monoclinic AlAuInAs3 (Cm, No. 8) by DFT (r2SCAN) → ⟨dNN⟩ (Au site, 4-fold coordination) 2.507 angstrom